First-principles data

body-centered tetragonal In(110)/cubic Ag2O(100) stack | r2SCAN+rVV10 with HSE06 band edges (remark: this method failed a lab check: a barrier's change between two metals on one substrate) | φBn: 0.00610 eV | φBp: 1.02 eV
tetragonal barium tritelluride [P-421m, no. 113] | an estimate of the branch point (r2SCAN+rVV10) | branch-point energy relative to the valence band maximum: 0.52 eV